Q: What does r2SCAN+rVV10 give for the (10-17) surface of SnSb2Te4 (R3m)?
A: The specific surface energy is 0.4 J/m2.

Q: What does DFT (r2SCAN) give for the (0 0 1) surface plane of triclinic Bi6Ti3WO18 (P1)?
A: The specific surface energy is 0.7 J/m2.

Task: estimate the DFT (PBEsol) result for the (10-18) surface plane of hexagonal AuTi5N4 (P6_3/mmc).
Answer: specific surface energy 2.2 J/m2

Task: estimate the DFT (r2SCAN) result for the (3 1 1) surface plane of cubic Ni7RhSi16 (Fm-3m) (spin polarisation off).
Answer: specific surface energy 1.5 J/m2

Q: What does DFT (r2SCAN) give for the (021) surface of La2Pd4Al3 (Cmce)?
A: The specific surface energy is 1.2 J/m2.

Task: estimate the DFT (r2SCAN) result for the (11-22) surface plane of hexagonal Ta3V7Si6 (P-62m).
Answer: specific surface energy 2.5 J/m2

Q: What does DFT (r2SCAN) give for the (01-12) surface plane of Chevrel-phase NaMo6Se8?
A: The specific surface energy is 0.4 J/m2.

Task: estimate the r2SCAN+rVV10 result for the (2 1 0) surface plane of rock salt tin telluride.
Answer: specific surface energy 0.4 J/m2

Task: estimate the DFT (r2SCAN) result for the (1 1 0) surface plane of triclinic Hf7SiO16 (P1).
Answer: specific surface energy 1.4 J/m2

Q: What does DFT (r2SCAN) give for the (2 1 1) surface plane of CsCl-type LaTl (Pm-3m)?
A: The specific surface energy is 0.8 J/m2.

Task: estimate the DFT (r2SCAN) result for the (0 2 1) surface plane of monoclinic InAlTe3 (Cc).
Answer: specific surface energy 0.4 J/m2

Q: What does DFT (r2SCAN) give for the (0 1 0) surface plane of triclinic Hf14ZrTaO32 (P1)?
A: The specific surface energy is 1.6 J/m2.

Q: What does DFT (r2SCAN) give for the (0 6 1) surface plane of orthorhombic Hf6Zr3N (Cmc2_1)?
A: The specific surface energy is 2.0 J/m2.

Task: estimate the DFT (r2SCAN) result for the (0001) surface plane of trigonal Na2Ag4In3 (P-3m1).
Answer: specific surface energy 0.5 J/m2

Task: estimate the DFT (r2SCAN) result for the (1 1 4) surface plane of tetragonal Fe3Pd13 (P4/mmm).
Answer: specific surface energy 1.6 J/m2

Task: estimate the DFT (r2SCAN) result for the (10-10) surface of Sr3Ga3TaSi2O14 (P321).
Answer: specific surface energy 1.1 J/m2

Task: estimate the DFT (r2SCAN) result for the (11-20) surface plane of hexagonal KCuTe (P6_3/mmc).
Answer: specific surface energy 0.4 J/m2

Task: estimate the DFT (r2SCAN) result for the (1 1 1) surface plane of tetragonal BaCu2Sb2 (P4/nmm).
Answer: specific surface energy 0.6 J/m2

Task: estimate the DFT (r2SCAN) result for the (311) surface of Ca6SnO8 (Fm-3m).
Answer: specific surface energy 1.4 J/m2

Q: What does DFT (r2SCAN) give for the (1 0 1) surface plane of monoclinic Y2Bi2O7 (P2_1)?
A: The specific surface energy is 0.7 J/m2.

Q: What does r2SCAN+rVV10 give for the (1 1 -1) surface plane of monoclinic Cs2SiS3 (C2/m)?
A: The specific surface energy is 0.2 J/m2.

Task: estimate the DFT (r2SCAN) result for the (1 0 -1) surface plane of monoclinic Na2SnTeO6 (P2_1/c).
Answer: specific surface energy 1.4 J/m2

Task: estimate the DFT (r2SCAN) result for the (1 1 6) surface plane of tetragonal LaGa2Al2 (I4/mmm).
Answer: specific surface energy 0.9 J/m2

Q: What does DFT (r2SCAN) give for the (11-21) surface plane of hexagonal CeRu3B2 (P6/mmm)?
A: The specific surface energy is 2.2 J/m2.

Task: estimate the DFT (r2SCAN) result for the (1 0 0) surface plane of orthorhombic TiGeO4 (Cmmm).
Answer: specific surface energy 0.8 J/m2

Q: What does DFT (r2SCAN) give for the (0 0 1) surface plane of tetragonal Ga16Ge7CS8 (I-4)?
A: The specific surface energy is 0.9 J/m2.

Task: estimate the DFT (r2SCAN) result for the (10-10) surface plane of α-tantalum hemicarbide (P-3m1).
Answer: specific surface energy 3.9 J/m2

Task: estimate the DFT (r2SCAN) result for the (1 3 0) surface plane of orthorhombic Zr4BN2 (Cmmm).
Answer: specific surface energy 2.2 J/m2

Q: What does DFT (r2SCAN) give for the (110) surface of TaBe12 (I4/mmm)?
A: The specific surface energy is 2.5 J/m2.

Task: estimate the DFT (r2SCAN) result for the (31-1) surface of Ti5N2 (C2/c).
Answer: specific surface energy 2.5 J/m2

Task: estimate the DFT (PBEsol) result for the (10-11) surface plane of rhombohedral Sc3SbTe2 (R-3m).
Answer: specific surface energy 0.9 J/m2

Task: estimate the r2SCAN+rVV10 result for the (1 0 3) surface plane of tetragonal KInSe2 (I-42d).
Answer: specific surface energy 0.5 J/m2